Computed values

Calculations on trigonal PoBiBr (space group No. 156) (+1% uniaxial strain parallel to [11-20]) with PET-MAD-S 1.6+D3(BJ) (machine-learned potential) yield a volume per atom of 35 Å³ per atom. Calculations on rhombohedral ordered Cd0.25Hg0.75S (space group No. 160) with TPSS (remark: doubtful: it includes the strain energy of another functional's geometry) yield an enthalpy of formation of -0.2 eV/atom.